First-principles data

r²SCAN+rVV10 predicts that the reaction O-H* + RuCpEt(CO)2 → O-RuEt(CO)2* + CpH (RuCpEt(CO)2 = dicarbonyl(cyclopentadienyl)(ethyl)ruthenium) on a-TiO2 (4.1 OH/nm²) (surface cell area 1.46 nm²) (remark: not checked against measurements; one patch of a glass that a learned potential made) has a ΔE_rxn (separated reactants → adsorbed products) of -0.21 eV, a ΔE_rxn (separated reactants → separated products) of 0.87 eV, a reaction energy from the separated reactants to the separated products, with the surface annealed of 0.68 eV and a desorption energy of the gaseous by-product of 1.08 eV.
rev-vdW-DF2 gives bond scission in SiH4* yielding SiH3* + H* on TiSi2(111) (Strukturbericht C54, Si-terminated, 8.8 preadsorbed Si* per nm²) (supercell area of 1.36 nm²) (remark: not checked against measurements) a reaction energy relative to isolated adsorbed species, without coadsorbate interactions of -0.55 eV.
rev-vdW-DF2 gives the decomposition step of surface-bound cyclic CH(CH2CH3)CH2CH2CH2CH2CH2 to cyclic C(CH2CH3)CH2CH2CH2CH2CH2 plus adsorbed H on Ru(0001) (remark: not checked against measurements) a reaction energy relative to isolated adsorbed species, without coadsorbate interactions of 0.09 eV.
r²SCAN+rVV10//rev-vdW-DF2 gives the reaction ScCp2Cl* + H* → ScCp2* + HCl* on Al/Sc-terminated Al3Sc(111) (remark: this method puts whole depositions too far uphill) a reaction energy relative to isolated adsorbed species, without coadsorbate interactions of 1.92 eV.
rev-vdW-DF2//r²SCAN+rVV10 predicts that the reaction Mo(CO)6 → Mo(CO)5* + CO at a full inhibitor layer of butylphosphonic acid (bound by BuPO3H2 + OH* → PC4H10O3* + H2O; 3.4 per nm²) on a-SiO2 (4.1 OH/nm²) (surface cell area 1.45 nm²) (remark: not checked against measurements; one patch of a glass that a learned potential made; the slab has a lower form) has a ΔE_rxn (separated reactants → adsorbed products) of 1.95 eV and a ΔE_rxn (separated reactants → separated products) of 2.14 eV.
rev-vdW-DF2 on r²SCAN+rVV10 geometries predicts that the reaction Si-O + H2 → Si-H + H-O of one molecule with one Si-O bond in amorphous Si40O40N18C10H14 cell representing SiOCN with 11 at.% H (a single 1.67 Å bond, picked for its low TS energy, between the attacked Si (bound to 3 O, 1 C) and the leaving O (bound to 2 Si, bond angle 158°)) (remark: the same calculation in r2SCAN+rVV10 missed its lab check on reaction energies; the glass is a bond-switching model) has an overall reaction energy from the free gas molecule and guest-free glass to the product (negative if downhill) of 1.06 eV.
RPBE//rev-vdW-DF2 predicts that cleavage of HCO* into CO* and H* on Rh(111) with 6.0 CO per nm² preadsorbed (supercell area of 1.01 nm²) (remark: not checked against measurements) has a reaction energy relative to isolated adsorbed species, without coadsorbate interactions of -1.01 eV.
optB88-vdW//rev-vdW-DF2 predicts that the reaction cyclo[C(CCH)CCCHCH]* → CHCC(C)CHCHC* on Ir(211) (remark: not checked against measurements) has a reaction energy relative to isolated adsorbed species, without coadsorbate interactions of -0.42 eV.
r²SCAN+rVV10//rev-vdW-DF2 gives CH3C(C)O* → CH3CC* + O* on the Al-terminated RuAl(100) surface (remark: not checked against measurements) a reaction energy relative to isolated adsorbed species, without coadsorbate interactions of 0.55 eV.
HSE06-D3(BJ)//r²SCAN+rVV10 gives the reaction Si-H* + SiCl4 → Si-Cl* + SiHCl3 on dimerized Si(100)-(2×1) surface saturated with one H atom per dimer atom (surface cell area 1.18 nm²) (remark: not checked against measurements) a ΔE_rxn (separated reactants → adsorbed products) of -0.54 eV, a ΔE_rxn (separated reactants → separated products) of -0.13 eV and a desorption energy of the gaseous by-product of 0.41 eV.
rev-vdW-DF2//r²SCAN+rVV10 predicts that the reaction HfCl4 → HfCl3* + Cl* at a full inhibitor layer of aniline (bound by aniline → C6H6N* + ½ H2; 2.0 per nm²), less one molecule per cell, on clean cobalt (0001) surface (surface cell area 1.47 nm²) (remark: not checked against measurements) has a ΔE_rxn (separated reactants → adsorbed products) of -2.16 eV.
RPBE//rev-vdW-DF2 predicts that the decomposition of surface-bound BF2 to surface-bound BF and fluorine adatom on Mo(110) (remark: not checked against measurements) has a reaction energy relative to isolated adsorbed species, without coadsorbate interactions of -0.43 eV.